Relaxed structures from a DFT study of Ga on Al's site next to Mg on Al's site in Al2O3 (R-3c)

They can include metastable forms, forms that only their symmetry keeps from distorting, and reference structures, such as a clean host or a free molecule. Many lattices were held, and may come from another functional. Learned potentials proposed many of the starting structures, and made any amorphous part.

A supercell with the defect (74 Al, 1 Ga, 1 Mg and 114 O atoms, charge +1, net moment 2 μB), relaxed in HSE06:
190
Lattice="4.7596 10.9917 -4.3321 7.1393 -9.6178 -4.3321 -11.8989 -1.374 -4.3321" pbc="T T T"
Al 0.001 0 -11.078
Al 0.008 -2.749 -10.586
Al -2.367 1.391 -10.601
Al 2.385 1.371 -10.581
O -3.041 -5.387 -9.774
O -0.722 -1.259 -9.757
O -3.284 0.022 -9.775
O 1.462 -0.003 -9.751
O -0.716 1.271 -9.762
O -3.106 2.865 -9.75
O -0.905 -4.117 -9.744
O -3.099 -2.864 -9.749
O 1.653 -2.86 -9.749
O 4.031 -1.261 -9.74
O 6.221 0.002 -9.749
O 4.035 1.261 -9.74
O 1.66 2.848 -9.734
O -0.923 4.131 -9.745
O -3.119 5.382 -9.739
Ga -4.75 -5.487 -8.946
Al 0.007 -5.502 -8.908
Al -2.379 -1.358 -8.935
Al 2.382 -1.378 -8.909
Al 7.138 -1.371 -8.914
Al 4.77 2.746 -8.902
Al -4.752 2.751 -8.902
Al -0.003 2.756 -8.914
Al -2.375 6.847 -8.889
Al -4.761 -8.255 -8.417
Al -2.353 -4.124 -8.415
Al 2.382 -4.124 -8.423
Al -4.728 0.028 -8.419
Al 0.017 0.01 -8.437
Al 4.759 0.003 -8.425
Al 9.525 0.004 -8.427
Al -2.38 4.122 -8.422
Al 2.38 4.087 -8.418
Al -4.733 8.226 -8.383
O -3.829 -9.631 -7.593
O -1.644 -8.36 -7.577
O -6.413 -8.35 -7.585
O 0.74 -6.764 -7.582
O -1.437 -5.509 -7.58
O 3.302 -5.496 -7.578
O 0.735 -4.237 -7.581
O 5.491 -4.227 -7.566
O -6.672 -2.559 -7.63
O -1.64 -2.627 -7.575
O 3.105 -2.633 -7.584
O 7.872 -2.638 -7.575
O 0.925 -1.371 -7.584
O 5.683 -1.364 -7.584
O 10.448 -1.371 -7.585
O -3.759 -1.291 -7.611
O -6.428 -0.128 -7.594
O -1.613 -0.075 -7.594
O 3.106 -0.106 -7.584
O 7.877 -0.11 -7.592
O -4.022 1.504 -7.582
O 0.735 1.491 -7.583
O 5.493 1.479 -7.565
O 10.255 1.489 -7.595
O -6.213 2.743 -7.582
O 3.313 2.735 -7.566
O -1.452 2.756 -7.584
O 8.068 2.754 -7.594
O -4.032 4.011 -7.58
O 0.731 4.008 -7.577
O 5.493 4.004 -7.576
O -6.411 5.606 -7.581
O -1.659 5.599 -7.564
O 3.111 5.582 -7.562
O -3.838 6.856 -7.563
O 0.93 6.863 -7.572
O -6.402 8.139 -7.596
O -1.67 8.124 -7.556
O -4.028 9.729 -7.579
O -4.032 -6.808 -7.541
O -6.251 -5.446 -7.544
O -3.942 -4.284 -7.539
Mg -4.868 -2.715 -6.877
Al 4.751 -2.734 -6.753
Al 2.375 1.368 -6.758
Al 7.164 1.387 -6.75
Al -7.132 -6.86 -6.733
Al -2.375 -6.875 -6.736
Al 2.384 -6.877 -6.741
Al 0.007 -2.756 -6.748
Al 9.538 -2.752 -6.74
Al -7.13 1.37 -6.742
Al -2.371 1.396 -6.744
Al -4.761 5.486 -6.732
Al -0.006 5.492 -6.738
Al 4.761 5.486 -6.731
Al -2.378 9.621 -6.729
Al 2.374 -9.613 -6.258
Al -4.748 -5.473 -6.253
Al 0.007 -5.51 -6.263
Al 4.741 -5.494 -6.266
Al 2.361 -1.368 -6.272
Al 7.169 -1.37 -6.287
Al -2.337 -1.303 -6.336
Al -9.505 2.732 -6.264
Al -4.758 2.747 -6.256
Al 4.768 2.749 -6.254
Al -0.001 2.754 -6.265
Al 7.137 6.836 -6.255
Al -7.13 -1.378 -6.193
Al -2.383 6.865 -6.243
Al 2.361 6.862 -6.231
O 4.03 -9.733 -5.426
O 1.654 -8.134 -5.411
O 6.41 -8.143 -5.421
O -0.917 -6.879 -5.407
O 3.833 -6.871 -5.421
O 6.38 -5.651 -5.427
O -3.094 -5.623 -5.397
O 1.652 -5.614 -5.415
O -5.472 -4.026 -5.356
O -0.716 -4.029 -5.408
O 4.021 -3.996 -5.413
O -8.077 -2.768 -5.389
O 1.452 -2.749 -5.419
O 6.177 -2.666 -5.407
O -10.239 -1.47 -5.446
O -5.504 -1.474 -5.364
O -0.723 -1.481 -5.431
O 3.989 -1.447 -5.427
O -7.87 0.111 -5.408
O -3.098 0.113 -5.422
O 1.649 0.12 -5.404
O 6.467 0.115 -5.428
O -10.443 1.374 -5.416
O -5.677 1.366 -5.421
O -0.919 1.381 -5.419
O 3.833 1.354 -5.383
O -7.857 2.626 -5.42
O -3.108 2.637 -5.417
O 1.656 2.648 -5.423
O 6.416 2.633 -5.41
O -5.485 4.23 -5.415
O -0.727 4.234 -5.411
O 4.034 4.227 -5.412
O -3.302 5.493 -5.403
O 1.453 5.494 -5.407
O 6.212 5.488 -5.412
O -0.727 6.757 -5.408
O 4.024 6.76 -5.424
O 6.402 8.333 -5.4
O 1.654 8.356 -5.417
O 3.839 9.612 -5.427
O -3.146 -2.721 -5.288
Al 4.853 0.012 -4.678
Al 4.758 -8.242 -4.581
Al 2.361 -4.134 -4.576
Al -9.515 0.02 -4.555
Al -4.756 -0.005 -4.575
Al -0.012 -0.001 -4.583
Al -2.378 4.119 -4.573
Al 2.385 4.139 -4.572
Al 4.751 8.237 -4.566
Al -2.323 -4.221 -4.517
Al 2.382 -6.871 -4.094
Al -4.817 -2.767 -4.084
Al 0.005 -2.752 -4.113
Al 4.696 -2.745 -4.102
Al -7.128 1.374 -4.087
Al -2.382 1.376 -4.099
Al 2.327 1.43 -4.134
Al -0.003 5.495 -4.088
Al 4.768 5.49 -4.087
O -1.665 -2.857 -3.277
O -4.025 -1.287 -3.268
O -1.464 -0.004 -3.258
O -4.029 1.252 -3.253
O 0.71 1.268 -3.262
O -1.657 2.859 -3.257
O 3.107 2.853 -3.252
O 3.12 5.381 -3.261
O 3.107 -5.384 -3.249
O 0.908 -4.13 -3.249
O 3.066 -2.87 -3.249
O 0.708 -1.277 -3.244
O -6.215 0.004 -3.235
O 0.924 4.121 -3.246
O 3.118 0.05 -3.057
Al -2.392 -1.37 -2.406
Al -0.011 2.751 -2.408
Al 2.313 -1.474 -2.349
Al -0.027 0.004 -1.949
